Calculated properties

Calculations on a neutral arsenic vacancy (site 2 of 2) in Ca₃YHf₂As₆ in C2/m, No. 12 (pure-element reservoirs, 36-atom supercell) with DFT-HSE06 (remark: doubtful: it includes the strain energy of another functional's geometry) yield a ΔEf of 1.37 eV. Calculations on a neutral C interstitial in BaPdCuSb2 in P4/nmm (30-atom cell, from the pure elements) with DFT-PBEsol yield a ΔEf of 2.92 eV. Calculations on Pd substituting for Ag in AuAg2 in I4/mmm (1 in 18) with DFT-HSE06 (remark: doubtful) yield a mean density of states in a window of roughly ±0.4 eV centred on EF of 0.217 states/eV per atom. Calculations on the (100) face of CdHg₄Se₄Te in I4̄m2, No. 119 (8.8 Å slab) with DFT-r2SCAN yield a theoretical electronic band gap of 0.81 eV. Calculations on the (110) face of NiTaO₄ in I4₁md, No. 109 (4.6 Å slab) with DFT-HSE06 yield an average nearest-neighbor distance of 1.864 Å, a height difference between the highest and lowest nuclei in the film of 4.261 Å and a minimum interatomic distance of 1.849 Å. With BEEF-vdW, we obtain for Ti₆Fe₄AlIn in I4/mmm, No. 139 a mean density of states in a window of roughly ±0.4 eV centred on EF of 0.749 states/eV per atom and an energy relative to the composition-weighted average of Ti₃Fe₂Al and Ti₃Fe₂In in their P4/mmm forms of 13.67 meV/atom. Calculations on RbIn₄I₅ in I4/m, No. 87 with DFT (LDA) yield a lowest q = 0 optical phonon frequency ν_opt (minus sign if imaginary) of 20.00 cm⁻¹. With DD-RSH-CAM, we obtain for substitutional bismuth on the phosphorus site in ordered chalcopyrite ZnSnP₂ (6.25% Bi doping) a theoretical largest energy gap near the Fermi level of 1.097 eV and a theoretical occupied-unoccupied gap of 1.097 eV. In the lab, undoped ZnSnP2 (chalcopyrite, I-42d) shows a band gap of 1.66 eV (at Γ). With WC, we obtain for substitutional silver on the magnesium site in SrMg₄Y₃ in P4/mmm, No. 123 (1/16 substitution) a mean density of states in a window of roughly ±0.4 eV centred on EF of 1.009 states/eV per atom. With DFT-PBEsol, we obtain for a neutral interstitial hydrogen atom in YbAl₂Si₂ in P3̄m1, No. 164 (30 atoms/cell) (remark: doubtful: the average over energy may be far from the value at the Fermi level itself, and can even change the other way) a mean density of states in a window of roughly ±0.4 eV centred on EF of 1.972 states/eV per atom. Calculations on the (101̄0) face of hexagonal CoS (8.6 Å slab) with HISS yield a work function Φ of 5.33 eV. In experiments on CoS (P63/mmc), the work function is 4.21 eV (powder, UPS). With HISS+SOC, we obtain for KAuCl2 in C2/m a theoretical electronic band gap of 5.46 eV. With DFT-HSE06, we obtain for Y₂Ir₃PdGa₄ in P4̄m2, No. 115 a mean density of states in a window of roughly ±0.4 eV centred on EF of 0.433 states/eV per atom. Calculations on WCo₂Ni in I4̄m2, No. 119 with HSE12s yield a theoretical electronic band gap of 0.00 eV. Calculations on substitutional gold on the palladium site in V₇Pd in I4/mmm, No. 139 (1/4 substitution) with DFT-PBEsol yield a substitution energy E_sub of 0.38 eV. With rVV10, we obtain for As substituting for Se (site 1 of 2) in Ta2WSe2Te4 in P3m1 (1 in 8) (remark: doubtful: the cells may differ in a second way, such as a distortion that only some of them made, so their differences needn't come from the stated change) a mean density of states in a window of roughly ±0.4 eV centred on EF of 0.638 states/eV per atom.